DFT results

r2SCAN+rVV10 run on bare W(110), reaction [S]* + AlMe2(OiPr) → Me* + [S]AlMe(OiPr)* (AlMe2(OiPr) = isopropoxodimethylaluminium) at a full inhibitor layer of butanethiol (bound by BuSH → C4H9* + S* + ½ H2; 2.7 per nm²), 1.48 nm² cell (remark: an unconfirmed saddle) finished: Bader charge of the reacting W atom at the transition state = 0.17 e, Bader charge of the reacting S atom at the transition state = -1.19 e, Bader charge of the reacting Al atom at the transition state = 2.41 e, Bader charge of the reacting C atom at the transition state = -0.74 e